Mg4AsBr3Cl2 (#189), Cu substitutional on Mg (Cu_Mg) (next to 2 As and 3 Br), with 12.5% copper; PBEsol; highest spin moment of any atom 0.292 Bohr magnetons
SiO2 (#1), neutral H interstitial (H_i), periodic cell with 24 atoms; PBE (remark: doubtful); highest spin moment of any atom 0.887 Bohr magnetons
InAl6P7 (Cm), neutral P vacancy (site 5 of 7), 42-atom cell; r2SCAN; highest spin moment of any atom 0.075 Bohr magnetons
MnS (#166); PBEsol; highest spin moment of any atom 4.038 Bohr magnetons [experiment: MnS (α, Fm-3m): ordered moment 5 μB (for Mn, low temperature, neutron diffraction)]
(11-20) Cd2Mn3Te5 surface (#160), thickness t = 6.8 Å; PBEsol (remark: not the ground state); highest spin moment of any atom 4.239 Bohr magnetons
Li2MnN2 (P-3m1); PBEsol+U; highest spin moment of any atom 3.261 Bohr magnetons
K2TaNbO6 (#123), neutral K vacancy (V_K), periodic cell with 30 atoms; PBE; highest spin moment of any atom 0.069 Bohr magnetons
(100) GdScO3 surface (#62), thickness t = 11.5 Å; HSE06; highest spin moment of any atom 6.882 Bohr magnetons